unsupported 6-cation-layer ZrO2 (001) slab cleaved from the antipolar Pbca phase, indexed on a 10.1 × 5.3 × 5.1 Å cell, bare, doped with 1 La for Zr and 1 interstitial H per 53 Å² cell, dopants in the second cation layer by PBEsol on r2SCAN+rVV10 geometries (remark: not checked against measurements) -> solution energy E_sol referenced to h-La2O3, H2O and m-ZrO2 -0.696 eV per La, vacuum-level step change ΔΔE_vac (doped minus undoped, dopant side minus opposite side) 0.07 eV